Computed values

| Compound | Symmetry | Case | Functional | Remark | Isotropic ²⁹Si hyperfine coupling a [MHz] | Axial ²⁹Si hyperfine coupling b (A∥ = a + 2b) [MHz] |
|---|---|---|---|---|---|---|
| Si | - | oxygen-nitrogen pair (Oᵢ–Nᵢ), charge 0, spin 1/2, about Cs symmetry, nucleus: Si with 4 Si at 2.36 to 2.43 Å, 5.63 Å from the atom with the most spin | DD-PBE0 on HSE06 geometries | this charge is never the stable one; the isotropic part lacks core polarization | -82.6 | -5.44 |
| 4H-SiC | P63mc | P on C's site next to interstitial H, 4H polytype, charge +1, spin 1/2, on the hexagonal site of C, about Cs symmetry, nucleus: Si with 4 C at 1.87 to 1.89 Å, 4.08 Å from the atom with the most spin, mean of 2 alike | HSE06 hybrid DFT | this charge is never the stable one; the isotropic part lacks core polarization | -15.5 | -1.66 |
| quartz (SiO₂) | P3₂21 | interstitial silver (Agᵢ), charge 0, spin 1/2, about C2 symmetry, nucleus: Si with 4 O at 1.63 to 1.71 Å and 1 Ag at 2.46 Å, 2.46 Å from the atom with the most spin | PBEsol on HSE06 geometries | this charge is never the stable one; the isotropic part lacks core polarization | -166 | -11.5 |
| beta-Si3N4 | P63/m | As on N's site, charge -1, spin 1/2, on the N site with 3 Si at a mean 1.74 Å, about C1 symmetry, nucleus: Si with 3 N at 1.75 to 1.77 Å, 1 As at 2.25 Å and 1 Si at 2.44 Å, with the most spin | HSE06 hybrid DFT | this charge is never the stable one; the isotropic part lacks core polarization | -299 | -34.7 |
| sinoite (Si₂N₂O) | - | substitutional zinc impurity at the silicon site (Zn_Si), charge -1, spin 1/2, about C1 symmetry, nucleus: Si with 1 O at 1.62 Å and 3 N at 1.71 to 1.73 Å, 1.73 Å from the atom with the most spin, the higher in isotropic coupling's size of 2 such | DD-PBE0 on HSE06 geometries | the isotropic part lacks core polarization | 31.0 | -0.46 |